DFT results

SiC in P63mc, no. 186, 4H phase, sheared along [11-2-3] on (11-22), remaining stresses zero; r2SCAN meta-GGA; separation of the silicon–carbon neighbours most extended by the load when sheared to 17.5% strain: 1.995 angstrom; separation of the silicon–carbon neighbours most extended by the load when sheared to 21% strain: 2.031 angstrom; separation of the silicon–carbon neighbours most extended by the load when sheared to 24.5% strain: 2.073 angstrom; separation of the silicon–carbon neighbours most extended by the load when sheared to 28% strain: 2.120 angstrom; separation of the silicon–carbon neighbours most extended by the load when sheared to 29.8% strain: 2.149 angstrom; separation of the silicon–carbon neighbours most extended by the load when sheared to 31.5% strain: 2.178 angstrom